DFT results

compound & case & method & remark & Zn 1s BE shift (initial state only) vs. mean Zn BE of the defect-free film [eV] & initial-state chemical shift of the Zn 1s XPS binding energy from the same atom's defect-free value [eV] \\
\hline
InGaZnO4 (amorphous, low density, 5.24 g/cm³) & Zn atom (bonded to 4 O; 2.11 Å from the defect) at an O vacancy holding one H (charge +1; as H on metal; the missing O was bonded to 1 Ga and 2 Zn; nearest metals Ga at 1.9 Å, Zn at 2.1 Å, Zn at 2.2 Å, Zn at 3.0 Å and Ga at 3.0 Å) & r²SCAN & not checked against measurements; a learned potential made the glass; includes a lasting rearrangement of the glass; without the cell's charged background, about 0.2 eV higher per unit of positive charge; with the core hole its sign may differ & 0.04 & 0.13 \\